DFT results

In-Zn-O in the amorphous phase (In:Zn at. ratio 1:3), O atom (bonded to 4 Zn; 3.78 Å from the defect) at an O vacancy with one H 4.1 Å away (charge -1; as H on metal; the missing O was bonded to 1 In and 3 Zn; the metals nearest to the vacant site are In at 1.4 Å, Zn at 1.8 Å, Zn at 2.1 Å, Zn at 2.7 Å and Zn at 3.3 Å) by r2SCAN meta-GGA (remark: such values missed their lab check; a learned potential made the glass; it may ionize in a larger cell; metals trap two of the electrons, and in HSE06 such forms are almost never as stable as charge +1) => ¹⁷O quadrupole coupling constant (C_Q) 3.33 MHz, electric field gradient asymmetry parameter 0.46